DFT results

amorphous indium gallium zinc oxide (In:Ga:Zn = 1:2:1 in atomic ratio) with interstitial oxygen, at a site where it rests at charge 0 as a peroxide ion, with O bonded to Zn at 2.00 Å, Zn at 2.03 Å, Zn at 2.14 Å, and O bonded to Ga at 2.03 Å, Fermi level at the conduction band minimum, against ½O2 by HISS (remark: a learned potential made the glass; not checked against measurements, and a related check on crystals missed; one site in one model) -> formation energy at charge 0 0.83 eV, formation energy at charge -2 -2.15 eV
CH3CH2CH2CH on W(110) by RPBE//rev-vdW-DF2 (remark: the same calculation in rev-vdW-DF2 missed its lab check) -> E_form using CH4 gas and H2 gas as references 3.07 eV
H_i point defect near the interface of a-HfO2 on a-InGa3Zn2O8, 4.9 Å from interface 1 in a-InGa3Zn2O8, bonded to 1 O for q = +1 and to 1 Ga + 1 Zn for q = -1, E_F at the VBM of a-InGa3Zn2O8, relative to H2 molecules by HISS (remark: one site in one model; its depth differs with its charge; not checked against measurements) -> formation energy of the defect with charge q = +1 -4.15 eV
CH2CHCH2 adsorbed on Mo(110) by r²SCAN+rVV10//rev-vdW-DF2 (remark: the same calculation in rev-vdW-DF2 missed its lab check) -> E_form using CH4 gas and H2 gas as references 1.22 eV
AlH2Cp adsorbed on Al/Ni-terminated NiAl(110) by RPBE//rev-vdW-DF2 (remark: the same calculation in rev-vdW-DF2 missed its lab check; some starts fell apart, so it may be short-lived) -> formation energy (against AlH2Cp(g)) -1.29 eV, formation energy relative to Al(s), CH4(g) and H2(g) 5.87 eV
substitutional fluorine impurity (F_O) in amorphous In-Ga-Zn-O of composition In:Ga:Zn = 2:1:3, O site with d(O–Ga) = 1.87 Å and d(O–Zn) = 1.97, 2.02, 2.20 Å in the defect-free cell, ε_F at CBM, μ = ½E(F2) and ½E(O2) by HSE06 (relaxed in HSE06) (remark: a learned potential made the glass; not checked against measurements; one site in one model; includes a lasting rearrangement of the glass) -> formation energy at charge -1 0.20 eV
Si2/TaSi2(10-12) (Si-terminated) by optB88-vdW//rev-vdW-DF2 (remark: the same calculation in rev-vdW-DF2 missed its lab check; the surface itself rearranges) -> E_form using SiH4 gas and H2 gas as references -0.80 eV
H_i point defect near the interface of a-Al2O3 on a-In3GaZn2O8, 0.5 Å into a-Al2O3 from interface 2, q = +1: 1 O neighbors, q = -1: 1 In + 1 Zn neighbors, E_F = E_VBM(a-In3GaZn2O8), H2 molecule reference by HISS (remark: one site in one model; its depth differs with its charge; not checked against measurements) -> formation energy of the defect with charge q = +1 -3.75 eV
Ta(HBr)NBr3 adsorbed on the nitrogen-terminated (10-11) face of epsilon-phase TaN by rev-vdW-DF2 (remark: this method missed its lab check; some starts fell apart, so it may be short-lived) -> energy of formation from Ta(s), HBr(g), NH3(g) and H2(g) -7.33 eV
cyclo[CH(Si)CHCHCHCH] adsorbed on Ni/Si-terminated NiSi(010) (axes b < a < c) by r²SCAN+rVV10//rev-vdW-DF2 (remark: the same calculation in rev-vdW-DF2 missed its lab check) -> ΔE_f (vs. SiH4(g), CH4(g), H2(g)) 4.97 eV
H_i point defect near the interface of a-SiO2 on a-InGaZnO4, on the a-SiO2 side, 6.0 Å from interface 2, bonds: 1 O at charge +1, 1 Si at charge -1, Fermi level at the valence band maximum of a-InGaZnO4, chemical potential from H2 molecules by HSE06 (remark: one site in one model; its depth differs with its charge; not checked against measurements) -> formation energy of the defect with charge q = +1 -3.85 eV, formation energy of the defect with charge q = -1 5.45 eV
cyclo[CCCHCHCHCH] adsorbed on Ir(211) by rev-vdW-DF2 (remark: this method missed its lab check) -> E_form using CH4 gas and H2 gas as references 5.37 eV
N dopant at the O site of amorphous Ga-Zn-O with cation ratio Ga:Zn = 2:1, site: O, original coordination: 2 Ga (1.83, 1.94 Å) + 1 Zn (2.09 Å), Fermi level: CBM, reference states: ½N2 and ½O2 by r2SCAN (remark: a learned potential made the glass; not checked against measurements, and a related check on crystals missed; one site in one model) -> formation energy at charge -1 3.68 eV
RuCl(CO)/RuAl(100) (Al-terminated) by RPBE//rev-vdW-DF2 (remark: the same calculation in rev-vdW-DF2 missed its lab check) -> ΔE_f (vs. Ru(s), CH4(g), H2O(g), HCl(g), H2(g)) 0.45 eV
CH2CH/MoSi2(10-11) (hexagonal phase, Si termination) by rev-vdW-DF2 (remark: this method missed its lab check) -> E_form using CH4 gas and H2 gas as references 1.48 eV
CH3N(CH)CH3 adsorbed on δ-Ni2Si(100) (b < a < c setting) with Ni termination by r²SCAN+rVV10//rev-vdW-DF2 (remark: the same calculation in rev-vdW-DF2 missed its lab check) -> ΔE_f (vs. CH4(g), NH3(g), H2(g)) 2.94 eV